Compound & System & Theory & Remark & Result \\
\hline
the aqueous cleavage of the Si-N bond of Si(NH2)F2-NHSiH3 (a cluster model of silicon nitride) by HF & 3 further explicit waters, etchant at 1 mol/L, associative path & LC-ωPBE-D3(BJ)/SMD//B3LYP-D4 & this method missed its lab check; the change with temperature is unreliable; ωB97M-V's Si-N barriers are far below those from measured etch rates & log₁₀(k$_{TST}$/s⁻¹) per bond (80 °C, [etchant] = 1 M) 5.1 \\
subsurface interstitial B under the Al-terminated θ-CuAl2(001) surface & 1.4 B atoms/nm², most stable site 2.15 to 4.3 Å deep & r²SCAN+rVV10 on rescaled rev-vdW-DF2 geometries & the same calculation in rev-vdW-DF2 missed its lab check on pure metals & E$_{abs}$ = E(host + B) − E(host) − [E(BH$_{3}$, gas) − 3/2 E(H$_{2}$, gas)] 0.13 eV; energy relative to adsorbed B 0.23 eV \\
the reaction SiBrCl3* → SiCl3* + Br* on Si-terminated C54-TiSi2(111) & - & RPBE//rev-vdW-DF2 & - & saddle-point energy with respect to the gaseous reactant 0.94 eV \\
bare (110) face of NiAl & F atom (bonded to Mo; F-Mo 1.87 Å) of intact adsorbed MoF6, coverage = 1.08/nm2 & r²SCAN+rVV10 & partly dissociated, with a bond stretched by over 18% & height above the topmost non-hydrogen atom of the adsorbate-free surface 3.8 Å \\
amorphous indium gallium zinc oxide with an atomic ratio of In:Ga:Zn = 1:1:4 & Zn atom (bonded to 4 O; 2.37 Å from the defect) at interstitial H (charge +1; as a hydroxyl; nearest metals Zn at 2.4 Å, Zn at 2.4 Å, Zn at 2.5 Å, Zn at 2.7 Å and Zn at 2.8 Å) & r2SCAN & not checked against measurements; a learned potential made the glass; without the cell's charged background, about 0.2 eV higher per unit of positive charge; with the core hole its sign may differ & initial-state contribution to the Zn 1s binding energy shift from the average over Zn atoms in the defect-free film -0.21 eV; Zn 1s binding energy shift in the initial-state approximation, relative to the same atom without the defect 0.10 eV \\
threefold-coordinated Ga atom with one dangling bond and three N neighbours, near the interface between SiO$_{2}$ and the polar faces of GaN & 0.7 Å into the GaN from interface 1, the Ga face, (0001), of GaN against SiO2, total charge 0, reaction: Ga-H + H2O → Ga-OH + H2 & RPBE + transition-state theory with a kT/h prefactor & one path at one site in one model; an end point may not be fully relaxed; more than one step, with one saddle converged; not checked against measurements & log10(k$_{forward}$ [s⁻¹]), ZPE included, at 125 °C -20.5; log10(k$_{forward}$ [s⁻¹]), ZPE included, at 400 °C -6.6 \\
an O dangling bond (backed by one Si) with added H near the interface of SiO2 on Si(001) (model 2) & 3.8 Å into the amorphous SiO2 from interface 2 & HSE06 & one site in one model; its depth differs with its charge; a lower structure may be missing; this method missed its lab check & BE relative to gas-phase atomic H (E$_{F}$ − E$_{V}$ = 0 in Si, positive = favorable binding) 5.04 eV; binding energy relative to an isolated H atom with the Fermi level at Si midgap (positive = bound) 4.47 eV; binding energy referenced to a single H atom in vacuum (n-type limit with E$_{F}$ at the Si CBM, positive for exothermic binding) 3.91 eV \\
K (single atom) / free-standing pristine hexagonal SiO$_{2}$ bilayer & - & RPBE on r²SCAN+rVV10 geometries & not checked against measurements & cross-layer diffusion barrier starting at the landing site 1.58 eV \\
gas-phase reaction BH2(SiH3) → BH2 + SiH3 & - & r²SCAN-D4//PBE0-D3(BJ) & not checked against measurements & reaction enthalpy for bond cleavage at 298 K 335.5 kJ mol⁻¹ \\
Ca-Zr co-doped wurtzite AlN with 8.33% Ca and 8.33% Zr on the cation sites & (0001)-oriented film at -1% biaxial strain, single Al$_{40}$Ca$_{4}$Zr$_{4}$N$_{48}$ special quasirandom structure & PBEsol & the same calculation in r2SCAN+rVV10 missed its lab check & k_t² 7.8 % \\
freestanding (001)-oriented Hf$_{0.5}$Zr$_{0.5}$O$_{2}$ thin film 6 cation layers thick, cut from the ferroelectric orthorhombic Pca2_1 phase & polar axis: c, cation order: alternating Hf/Zr planes, cell: 1×2 (53 Å²), positive face: 1 F⁻ added per cell, negative face: 1 O replaced with F per cell & one-shot HSE06 on r²SCAN+rVV10 orbitals and geometries & this method missed its lab check; the k-mesh can miss a band edge & ionisation energy I from bulk E$_{v}$ at the surface with positive bound charge 8.84 eV; IP (bulk VBM, P⁻ surface) 8.93 eV \\
AlN (wurtzite), La content 33.3% of cation sites & fully relaxed Al$_{32}$La$_{16}$N$_{48}$ supercell, one special quasi-random structure & r²SCAN+rVV10 & this method missed its lab check & k_t² 3.4 % \\
alpha-Ge & V$_\text{Ge}$-V$_\text{Ge}$ pair, at the measured lattice, charge -1, spin 1/2, about Cs symmetry, nucleus: Ge with 3 Ge at 2.48 to 2.50 Å, with the most spin, mean of 2 alike & DD-PBE0 on HSE06 geometries & this charge is never the stable one; may be spin-contaminated; the isotropic part lacks core polarization & isotropic hyperfine coupling A$_{iso}$ of the ⁷³Ge nucleus -102 MHz; anisotropic ⁷³Ge hyperfine coupling constant b (A∥ = a + 2b) -5.29 MHz \\
gaseous SiCl(OMe)2 & name: chlorodimethoxosilicon & B2GP-PLYP-D3(BJ)//ωB97X-D3(BJ) & not checked against measurements & VIE 8.13 eV; adiabatic ionization energy 6.60 eV; vertical electron affinity 0.89 eV; AEA 1.95 eV; anion vertical detachment energy 2.91 eV \\
bare (100) face of TiN & N atom (in C4H12NSi; bonded to 2 C and Si, and to Ti of the surface) of the adsorbed product of the step SiMe2(NMe2)2 → SiMe2(NMe2)* + NMe2*, coverage = 0.86/nm2 & r²SCAN ΔSCF on r²SCAN+rVV10 geometries & its lab check passed, but had no case like this; the product may have lower forms & initial-state component of the N 1s binding energy shift with respect to the substrate line 0.80 eV \\
free-standing (110) slab of tetragonal (P42/nmc) HfO$_{2}$ with 8 cation layers & indices in the a, b, c = 3.6, 3.6, 5.2 Å setting, adsorbate-free & r²SCAN+rVV10 & this method missed its lab check; it may have no barrier to the lower form; only metastable & cation layer 1–2 spacing change vs. bulk (layer 1 at surface, avg. of both sides) 3.4 %; cation layer 2–3 spacing change vs. bulk (layer 1 at surface, avg. of both sides) 1.9 %; cation layer 3–4 spacing change vs. bulk (layer 1 at surface, avg. of both sides) 0.7 %; cation layer 4–5 spacing change vs. bulk (layer 1 at surface, avg. of both sides) 0.3 % \\
gas-phase reaction SnH3(OEt) → SnH4 + MeCHO & - & transition-state theory on PBE0-D3(BJ) & not checked against measurements & log10 of the first-order rate coefficient at the high-pressure limit, in s⁻¹, at 200 °C -9.6; log10 of the first-order rate coefficient at the high-pressure limit, in s⁻¹, at 300 °C -5.5; log10 of the first-order rate coefficient at the high-pressure limit, in s⁻¹, at 400 °C -2.7 \\
gas-phase reaction Pt(acac)2 + AlH$_{3}$ → PtH(acac) + AlH$_{2}$(acac) & acac: acetylacetonate & transition-state theory with Eckart tunneling on r²SCAN-D4//ωB97X-D3(BJ) & not checked against measurements; a far lower saddle may exist; overstated, as the saddle lies below the reactants & log10 k at 100 °C (high-pressure limit, k in cm³ molecule⁻¹ s⁻¹) -10.2; log10 k at 200 °C (high-pressure limit, k in cm³ molecule⁻¹ s⁻¹) -10.8; log10 k at 300 °C (high-pressure limit, k in cm³ molecule⁻¹ s⁻¹) -11.2; log10 k at 400 °C (high-pressure limit, k in cm³ molecule⁻¹ s⁻¹) -11.4 \\
NH$_{2}$/NH$_{3}$-terminated AlN(0001) (75%/25% of top-layer Al sites) after N-H* + MoO$_{2}$Cl$_{2}$ → N-MoO$_{2}$Cl* + HCl & reaction MoO2Cl* + H2 → MoHO2* + HCl, lateral cell area 1.00 nm², under 10 Pa of gas & transition-state theory on optB88-vdW//r²SCAN+rVV10 & not checked against measurements; the adsorbed by-product has given its proton to another atom; the polar slab has an unscreened field; the precursor's own reaction is doubtful; the reference surface relaxed to a lower form & common logarithm of the rate coefficient for the reverse process (per second) at 250 °C 10.8; Arrhenius activation energy of the gaseous product's desorption step, 250 °C 0.42 eV; decadic logarithm of the rate constant for release of the gaseous product from the surface in s⁻¹ at 250 °C 12.2 \\
gas-phase reaction ZnCl(NHiPr) → ZnHCl + HN=CMe2 & - & CCSD(T)//PBE0-D3(BJ) & not checked against measurements & Δ‡H at 298 K (one step) 159.1 kJ mol⁻¹ \\
freestanding 2H-WS$_{2}$ (monolayer, 4% biaxial tensile strain) with one W interstitial inside the sheet & - & dielectric-dependent range-separated hybrid r²SCAN & such values missed their lab check & (1+/0) CTL above the VBM 0.33 eV; (1+/0) CTL below the CBM 1.58 eV; absolute (+1/0) transition level (vacuum level = 0) -5.84 eV \\
amorphous indium gallium zinc oxide with an atomic ratio of In:Ga:Zn = 2:2:1 & O atom (bonded to 1 In and 2 Ga; 3.35 Å from the defect) at interstitial H (charge +1; as a hydroxyl; nearest metals Ga at 2.3 Å, Zn at 2.6 Å, Ga at 2.9 Å, In at 3.1 Å and Ga at 3.2 Å) & r2SCAN & not checked against measurements; a learned potential made the glass; includes a lasting rearrangement of the glass; without the cell's charged background, about 0.2 eV higher per unit of positive charge; with the core hole its sign may differ & initial-state contribution to the O 1s binding energy shift from the average over O atoms in the defect-free film 0.12 eV; O 1s binding energy shift in the initial-state approximation, relative to the same atom without the defect 0.24 eV \\
substitutional Mo on the Ti site in amorphous TiSi & mean value over the sites sampled & RPBE on r²SCAN geometries & not checked against measurements; a learned potential made the glass; sites were chosen for an easy hop of the host's atom & defect-pair binding energy with a neighbouring V_Ti (positive: attractive, negative: repulsive) -0.07 eV; activation barrier for a jump into an adjacent vacant Ti site 1.05 eV; activation energy of the vacancy hop relative to that of Ti itself (difference in barriers minus vacancy binding) 0.36 eV \\
wurtzite GaN & H$_\text{i}$-Ge$_\text{Ga}$ pair, net magnetization 0 μB (q = +2), 1 μB (q = +1), metastable geometry for q = +2 & HISS & one charge is never the lowest (negative U); the pair isn't bound at some charges; such values missed their lab check & Franck–Condon relaxation energy in charge state +2 after a vertical transition from charge state +1 1.45 eV; Huang–Rhys factor in charge state +2, starting from the geometry of charge state +1 44; effective phonon energy at charge +2, +2/+1 configuration coordinate 31 meV; effective phonon energy at charge +1, +2/+1 configuration coordinate 31 meV; PL FWHM (0 K, hole capture, initial charge +1) 0.41 eV \\